Calculated properties

r2SCAN gives oxygen vacancy near the a-Y2O3/a-SiO2 interface (1.3 Å from interface 1 in a-Y2O3, coordinated by 4 Y) (remark: one site in one model; the glass itself may hold the carrier; the same calculation in HSE06 missed its lab check) a thermodynamic charge-state transition energy (+1/0) measured from the valence band top of amorphous Y2O3 of 3.50 eV.